Simulation summary

surface-hydroxylated m-ZrO$_{2}$(001) having 7.5 bridging hydroxyls (OH) per nm² and then taking up 7.5 HCl/nm², reaction HCl(g) → HCl(surface, split or whole), 1.07 nm² cell; rev-vdW-DF2//r2SCAN+rVV10 (remark: not checked against measurements; a rebuilt layer, which a real surface needn't reach); mean energy of reaction for building up this coverage from zero -0.89 eV; incremental reaction energy, averaged from 5.6 per nm² up to this coverage -0.43 eV
initially pristine α-Al$_{2}$O$_{3}$(1$\bar{1}$02) with HF adsorbed at 4.1 nm⁻², reaction HF(g) → HF(surface, split or whole), 1.22 nm² cell; RPA@PBEsol//r2SCAN+rVV10 (remark: not checked against measurements); mean energy of reaction for building up this coverage from zero -2.11 eV
Ge(111), with one H on each top Ge atom, after adsorbing 4.8 H per nm², reaction 1/2 H2(g) → H(surface), 1.25 nm² cell; HSE06//r2SCAN+rVV10 (remark: r2SCAN+rVV10 missed its lab check on metals; a rebuilt layer, which a real surface needn't reach); mean energy of reaction for building up this coverage from zero 0.22 eV; incremental reaction energy, averaged from 3.2 per nm² up to this coverage 0.14 eV
initially bare Nb(110), after adsorbing 4.3 Br per nm², reaction HBr(g) → Br(surface) + 1/2 H2(g), 0.92 nm² cell; rev-vdW-DF2//r2SCAN+rVV10 (remark: r2SCAN+rVV10 missed its lab check); mean energy of reaction for building up this coverage from zero -2.71 eV